DFT results

wurtzite AlN in P6_3mc, Ti–Si complex (TiAl–SiAl), charge +1, spin 1/2, about C1 symmetry, nucleus: Al with 4 N at 1.87 to 1.95 Å, 3.17 Å from the atom with the most spin by DD-PBE0 on HSE06 geometries (remark: the sign means little, as η is near 1) => aluminum-27 nuclear quadrupole coupling eQV_zz/h 4.20 MHz
α-Al2O3 in R-3c, H–Ga complex (H_{i}–Ga_{Al}), charge 0, spin 1/2, about C3 symmetry, nucleus: Al with 6 O at 1.85 to 1.99 Å, 2.79 Å from the atom with the most spin, mean of 6 alike by PBEsol on HSE06 geometries (remark: this charge is never the stable one) => aluminum-27 nuclear quadrupole coupling eQV_zz/h 1.80 MHz, Voronoi atomic spin population ρ 0.000 electrons